DFT results

At the HSE level, Ga2Te2Se (Cc) shows a ΔE_mix vs. Cc Ga2Se3 and Cc Ga2Te3 of 0.142 meV atom⁻¹. At the OFR2 level, Ga4Te5Se (P1) (remark: doubtful: it includes the strain energy of another functional's geometry) shows a ΔE_mix vs. Cc Ga2Se3 and Cc Ga2Te3 of 4.491 meV atom⁻¹.